Calculated properties

Sc4AgS2 in Cmcm | DFT (r2SCAN) | spectral reflectance R(λ) at 450 nm: 36 % | spectral reflectance R(λ) at 550 nm: 41 % | spectral reflectance R(λ) at 633 nm: 47 % | spectral reflectance R(λ) at 650 nm: 48 %
SrIrAl in P4/nmm | DFT (r2SCAN) | mean atoms-in-molecules (AIM) charge on Sr: 1.28 e | mean atoms-in-molecules (AIM) charge on Ir: -3.17 e | mean atoms-in-molecules (AIM) charge on Al: 1.88 e
Sc6Ir5 in Immm | DFT (r2SCAN) | first-neighbor distance r(Sc–Ir): 2.75 Å
CsNa2CeI6 in R3 | r²SCAN+U | first-neighbor distance r(Ce–I): 3.16 Å | first-neighbor distance r(Na–I): 3.19 Å | first-neighbor distance r(Cs–I): 3.74 Å
CaGaB3O7 in Cmme | hybrid DFT (HSE06) | calculated lowest direct bandgap: 6.95 eV | calculated band gap including spin-orbit coupling: 6.75 eV
CaMg30TiO32 in P4/mmm | r²SCAN+U | formation energy per atom: -3.01 eV per atom
NaLi4Cu3F12 in Im-3 | DFT (r2SCAN) | formation energy per atom: -2.45 eV per atom
Rb2NaCeBr6 in P21/c | r²SCAN+U | mean atoms-in-molecules (AIM) charge on Rb: 0.87 e | mean atoms-in-molecules (AIM) charge on Na: 0.88 e | mean atoms-in-molecules (AIM) charge on Ce: 1.99 e | mean atoms-in-molecules (AIM) charge on Br: -0.77 e
AgZnGaS3 in Cm | DFT (r2SCAN) | elastic constant C11: 120 GPa | elastic constant C12: 40.5 GPa | elastic constant C13: 56.0 GPa | elastic constant C22: 110 GPa | elastic constant C23: 53.4 GPa | elastic constant C33: 112 GPa
RbCaCl3 (rubidium calcium chloride) in I4/mcm | r²SCAN+rVV10 | energy above hull (E_hull): 0.0 meV atom⁻¹ | cohesive energy: 4.04 eV per atom | density: 2.61 g/cm^3
TaAl2 in Pnma | DFT (r2SCAN) | compression modulus: 150 GPa
Cs2PdPt3O6 in R-3m | DFT (r2SCAN) | energy above hull (E_hull): 66 meV atom⁻¹ | cohesive energy: 4.13 eV per atom | density: 7.96 g/cm^3 | E_form (SOC): -0.828 eV per atom